Simulation summary

compound	case	functional	remark	reactive adsorption energy from the gas (negative if exothermic) [eV]
SiH2I2(ads) on clean Mo(110)	coverage 0.89 per nm², reacted: split into Si (on Mo), 2 × H (on Mo) and 2 × I (on Mo), 2 Si-H and 2 I-Si bonds opened	vdW-DF2	the same calculation in r2SCAN+rVV10 missed its lab check	-5.01
AlMe2Cl adsorbed on α-cristobalite SiO2(101) with 4.9 Cl per nm²	coverage 0.61 per nm², reacted: split into AlCH3Cl2 (with Cl from the surface, on Cl) and CH3 (on Si), 1 Al-C bond opened	r2SCAN+rVV10	not checked against measurements; counts from the monomer, though the vapour can be largely dimers; other products may be lower	-1.35
HfI4 adsorbed on hydroxylated monoclinic HfO2(-111), with 2.3 terminal OH and 2.3 bridging OH per nm²	coverage 0.76 per nm², reacted: split into HfI3 (on Hf and O) and I (on Hf), 1 Hf-I bond opened	ωB97M-V//r2SCAN+rVV10	not checked against measurements; other products may be lower	-3.59
hydroxylated bixbyite Y2O3(111) (3.1 bridging OH per nm²) with adsorbed B2H6	coverage 0.52 per nm², reacted: split into BH4 (on Y) and BH2 (on O), 2 B-H bonds opened	r2SCAN+rVV10	not checked against measurements; other products may be lower	-2.52
ClF3(ads) on clean Ir(111)	coverage 0.98 per nm², reacted: split into Cl (on Ir) and 3 × F (on Ir), 3 Cl-F bonds opened	r2SCAN+rVV10	this method missed its lab check	-7.55
GaMe3 adsorbed on chlorinated rutile TiO2(110), with 2.6 terminal Cl and 2.6 bridging Cl per nm²	coverage 0.87 per nm², reacted: split into GaCH3 (on Cl and O) and C2H6 (unbound), 2 Ga-C bonds opened and 1 C-C bond formed	rev-vdW-DF2//r2SCAN+rVV10	not checked against measurements; electrons probably enter the slab's conduction band, so it's sensitive to the cell and method; depends on the slab's thickness; other products may be lower	-2.55
HCHO on amorphous Al2O3 with 7.2 OH/nm²	coverage 0.90 per nm², reacted: CH3O2 (with OH from the surface, on Al)	ωB97M-V//r2SCAN+rVV10	not checked against measurements; one small patch, and a learned potential made the glass; the surface is metastable, as it has a lower form; other products may be lower	-1.11
B2H6(ads) on clean Rh(111)	coverage 1.01 per nm², reacted: split into B2H5 (on Rh) and H (on Rh), 2 B-H bonds opened	vdW-DF2	the same calculation in r2SCAN+rVV10 missed its lab check	-1.14